DFT results

Calculations on Na$_3$Mn$_2$BiO$_6$ in #5 (+1.5% biaxial strain in the (001) plane) with DFT (r2SCAN) (remark: doubtful) yield a reciprocal of the direction-averaged inverse hole effective mass of 1.953 mₑ. With r2SCAN+D3(BJ), we obtain for scheelite LuNbO$_4$ in #88 a reciprocal of the direction-averaged inverse hole effective mass of 2.026 mₑ. Calculations on ferroelectric LiTaO$_3$ (+2% uniaxial strain along [1-100], other dimensions held) with DFT (PBEsol) (remark: doubtful) yield a reciprocal of the direction-averaged inverse hole effective mass of 2.119 mₑ. Calculations on AgSc$_4$AlSe$_8$ in #111 with MS2 yield a reciprocal of the direction-averaged inverse hole effective mass of 1.195 mₑ. With DFT (PBEsol), we obtain for orthorhombic LaInO$_3$ in #62 (+2.4% biaxial strain in the (001) plane) (remark: doubtful) a reciprocal of the direction-averaged inverse hole effective mass of 1.194 mₑ. Calculations on BaSiO3 in P212121 with DFT (PBEsol) yield a reciprocal of the direction-averaged inverse hole effective mass of 4.424 mₑ. Calculations on Ag$_2$PdHg$_2$Cl$_8$ in #12 with r2SCAN+rVV10 yield a reciprocal of the direction-averaged inverse hole effective mass of 1.059 mₑ. With DFT (PBEsol), we obtain for SrSc$_2$HfO$_6$ in #123 (remark: doubtful) a reciprocal of the direction-averaged inverse hole effective mass of 0.979 mₑ. Calculations on C10H4N2S2 in P21/c with r2SCAN+D3(BJ) yield a reciprocal of the direction-averaged inverse hole effective mass of 2.758 mₑ. Calculations on Pb$_2$STe in #160 (+1% biaxial strain in the (0001) plane) with DFT (PBEsol) yield a reciprocal of the direction-averaged inverse hole effective mass of 0.117 mₑ, an E$_{strained}$ − E$_{unstrained}$ of 1.248 meV/atom and a half-trace of the in-plane stress tensor (compression negative) of 0.699 GPa. With r2SCAN+rVV10, we obtain for SiSe$_2$ in #72 (-1.5% uniaxial strain along [100]) a reciprocal of the direction-averaged inverse hole effective mass of 1.470 mₑ. With TASK, we obtain for RhBiSe in P213 (at 3 GPa) a reciprocal of the direction-averaged inverse hole effective mass of 0.320 mₑ. Calculations on C$_2$As$_2$F$_{12}$N$_2$Te$_4$ in #14 (at 2 GPa) with r2SCAN+D3(BJ) (remark: doubtful) yield a reciprocal of the direction-averaged inverse hole effective mass of 2.704 mₑ. With r2SCAN+D3(BJ), we obtain for CsRbLi2Br4 in Imm2 (+2.4% shear strain between [100] and [010]) (remark: doubtful) a reciprocal of the direction-averaged inverse hole effective mass of 1.320 mₑ. With TASK, we obtain for Bi2Sb4O8BrCl in I4/mmm (on the lattice of In2Sb4O8BrCl) a reciprocal of the direction-averaged inverse hole effective mass of 0.630 mₑ. Calculations on Xe in #194 (at 2 GPa) with GLLB-SC yield a reciprocal of the direction-averaged inverse hole effective mass of 1.201 mₑ. Calculations on KLaSn2O6 in P4/mmm (-2.4% uniaxial strain along [100]) with SCAN (remark: doubtful) yield a reciprocal of the direction-averaged inverse hole effective mass of 2.547 mₑ. Calculations on Mg$_3$SSe$_2$ in #156 with DFT-LDA yield a reciprocal of the direction-averaged inverse hole effective mass of 0.738 mₑ. Calculations on K4AuCuAsP in Cm (at 2 GPa) with DFT (PBEsol) (remark: doubtful) yield a reciprocal of the direction-averaged inverse hole effective mass of 2.092 mₑ. Calculations on BaB2PbO6 in R-3 with DFT-LDA yield a reciprocal of the direction-averaged inverse hole effective mass of 2.653 mₑ. Calculations on CuGaOS in #14 with WC (remark: doubtful: the gap is so narrow that the bands may be inverted) yield a reciprocal of the direction-averaged inverse hole effective mass of 0.396 mₑ. With DFT (r2SCAN), we obtain for Mg$_2$ZnCdO$_4$ in #12 (remark: doubtful) a reciprocal of the direction-averaged inverse hole effective mass of 1.066 mₑ. Calculations on Bi2Si3O9 in P63/m (at 8 GPa) with DFT (PBEsol) yield a reciprocal of the direction-averaged inverse hole effective mass of 1.247 mₑ. With SG4, we obtain for Rb$_2$PbSn$_2$Se$_4$ in #12 (remark: doubtful) a reciprocal of the direction-averaged inverse hole effective mass of 0.501 mₑ. Calculations on CaO in #221 with DFT (r2SCAN) yield a reciprocal of the direction-averaged inverse hole effective mass of 0.742 mₑ. With rev-vdW-DF2, we obtain for MnPdO$_4$ in #12 (remark: doubtful) a reciprocal of the direction-averaged inverse hole effective mass of 3.369 mₑ. With SG4, we obtain for thiourea (CH$_4$N$_2$S) in #62 (at 6 GPa) (remark: doubtful) a reciprocal of the direction-averaged inverse hole effective mass of 0.987 mₑ. Calculations on Zn$_2$Sn$_2$SiO$_8$ in #12 with DFT (PBEsol) (remark: doubtful) yield a reciprocal of the direction-averaged inverse hole effective mass of 3.417 mₑ. With DFT (PBEsol), we obtain for ScBiO$_4$ in #65 (at 6 GPa) a reciprocal of the direction-averaged inverse hole effective mass of 1.542 mₑ. With WC, we obtain for CsAu in Pm-3m (at 2 GPa) a reciprocal of the direction-averaged inverse hole effective mass of 0.098 mₑ. With DFT (PBEsol), we obtain for MgZn$_3$Se$_2$Te$_2$ in #35 a reciprocal of the direction-averaged inverse hole effective mass of 0.239 mₑ and a median ħω of optical transitions of 4.779 eV. With DFT (PBEsol), we obtain for Sc3GaAl4N8 in Cm (+2% biaxial strain in the (010) plane, other dimensions held) (remark: doubtful) a reciprocal of the direction-averaged inverse hole effective mass of 1.921 mₑ.